Computed values

Pb3GeS4 (space group Pm) was studied in an optimally tuned hybrid (PBE-based), where its tuned percentage of short-range HF exchange equals 21.4 % and its second central moment of the Wannier function used in the tuning procedure equals 4.21 Å².

Within an optimally tuned hybrid (PBE-based), Li2Nb4O11 (space group R3c) is found to have a tuned percentage of short-range HF exchange of 23.0 % and a second central moment of the Wannier function used in the tuning procedure of 1.14 Å².

bixbyite In2O3 (space group Ia-3) was studied in an optimally tuned hybrid (PBE-based), where its tuned percentage of short-range HF exchange equals 22.1 % and its second central moment of the Wannier function used in the tuning procedure equals 1.40 Å².

BiAsO3 (space group P2_1/c) was studied in an optimally tuned hybrid (PBE-based), where its tuned percentage of short-range HF exchange equals 22.2 % and its second central moment of the Wannier function used in the tuning procedure equals 1.20 Å².

Within an optimally tuned hybrid (PBE-based), Cs2GeICl3 (space group Pnma) is found to have a tuned percentage of short-range HF exchange of 49.8 % and a second central moment of the Wannier function used in the tuning procedure of 2.70 Å².

bixbyite Y2O3 was studied in an optimally tuned hybrid (PBE-based), where its tuned percentage of short-range HF exchange equals 27.1 % and its second central moment of the Wannier function used in the tuning procedure equals 1.20 Å².

Within an optimally tuned hybrid (PBE-based), Cu2AuTaTe4 (space group P-42m) is found to have a tuned percentage of short-range HF exchange of 25.2 % and a second central moment of the Wannier function used in the tuning procedure of 3.22 Å².

cubic BAs was studied in an optimally tuned hybrid (PBE-based), where its tuned percentage of short-range HF exchange equals 24.1 % and its second central moment of the Wannier function used in the tuning procedure equals 2.79 Å².

RbZnInAs2 (space group Pnma) was studied in an optimally tuned hybrid (PBE-based), where its tuned percentage of short-range HF exchange equals 26.0 % and its second central moment of the Wannier function used in the tuning procedure equals 3.82 Å².

Within an optimally tuned hybrid (PBE-based), LiCu3H4 (space group I-42m) is found to have a tuned percentage of short-range HF exchange of 23.9 % and a second central moment of the Wannier function used in the tuning procedure of 1.52 Å².

BiScS3 (space group Pnma) was studied in an optimally tuned hybrid (PBE-based), where its tuned percentage of short-range HF exchange equals 21.1 % and its second central moment of the Wannier function used in the tuning procedure equals 3.15 Å².

Within an optimally tuned hybrid (PBE-based), TlCu3In6GeSe13 (space group R3) is found to have a tuned percentage of short-range HF exchange of 30.9 % and a second central moment of the Wannier function used in the tuning procedure of 2.60 Å².